DFT results

At the PBEsol on r²SCAN+rVV10 geometries level, La in place of Hf paired with a vacancy of O at the 180° domain wall on (110) in polar orthorhombic (Pca21) Hf0.5Zr0.5O2 (with the tetragonal pattern reversed and the polar layers in register, cations ordered in planes that alternate along c, charge +1, defect at (0, 0, 0) and (0.25, -0.25, -0.25) of the non-polar parent's cell, 3-fold O site, one defect per 74 Å² of wall) (remark: not checked against measurements; the defect changes its form as the wall passes; uncorrected for its images' field, which can attract the wall) shows an absolute difference in defect energy between the two domains of 0.220 eV.